First-principles data

Within r²SCAN, Sc substituting for Dy in dysprosia (Ia3̄) (lattice site of multiplicity 8 and Wyckoff letter a, bonded to 6 O, bond lengths averaging 2.28 Å) (remark: this charge state isn't settled) is found to have a Bader charge of the Sc atom (defect charge +2) of 2.11 e.
Within r2SCAN+rVV10, Sc on As's site in As2Se3 (C2/m) (on the 4i site with 6 Se neighbours at a mean 2.68 Å) is found to have a Bader charge of the Sc atom (defect charge 0) of 1.76 e.